Simulation summary

1. second transition state in the aqueous cleavage of the Si-N bond of Si(NH2)3-NHSiH3 (a cluster model of silicon nitride) by water (helped by F⁻), 3 further explicit waters, etchant at 1 mol/L, associative path; at this point: H transfer: B3LYP-D4/C-PCM silicon–nitrogen separation along the bond to the leaving group 1.901 Å, imaginary frequency (absolute value) 944 cm⁻¹
2. first Si-N hydrolysis intermediate (silicon nitride cluster model Si(OH)3-N(SiH3)2, H3PO4-assisted, aqueous), 3 further explicit waters, etchant at 1 mol/L, associative path; at this point: adduct: B3LYP-D4/C-PCM silicon–nitrogen separation along the bond to the leaving group 1.994 Å
3. third intermediate in the aqueous cleavage of the Si-N bond of Si(NH2)2F-N(SiH3)2 (a cluster model of silicon nitride) by water (helped by H3PO4), 3 further explicit waters, etchant at 1 mol/L, associative path; at this point: adduct: B3LYP-D4/C-PCM silicon–nitrogen separation along the bond to the leaving group 1.737 Å, d(Si–O) of the new bond 1.647 Å, bond angle between the newly attached and departing groups 116 degrees
4. the first intermediate in the aqueous cleavage of the Si-N bond of Si(NH2)(OH)2-N(SiH3)2 (a cluster model of silicon nitride) by OH⁻, 3 further explicit waters, etchant at 1 mol/L, associative path; at this point: adduct: B3LYP-D4/C-PCM silicon–nitrogen separation along the bond to the leaving group 1.782 Å
5. second intermediate in the aqueous cleavage of the Si-N bond of Si(NHSiH3)2(OH)-NHSiH3 (a cluster model of silicon nitride) by F⁻, 3 further explicit waters, etchant at 1 mol/L, associative path; at this point: adduct: B3LYP-D4/C-PCM silicon–nitrogen separation along the bond to the leaving group 1.978 Å, d(Si–F) of the new bond 1.746 Å, bond angle between the newly attached and departing groups 178 degrees
6. gaseous Si(NMe2)(OMe)2⁺, singlet, cation of: (dimethylamido)dimethoxosilicon: ωB97X-D3(BJ) Si–N interatomic distance 1.638 Å, Si–O interatomic distance (central atom to ligand) 1.564 Å, narrowest N–Si–O angle 117 degrees, largest angle subtended at Si by N and O 125 degrees, O–Si–O interatomic angle 117 degrees